LDA gives α-V₂Zn₂O₇ a calculated band gap of 2.52 eV.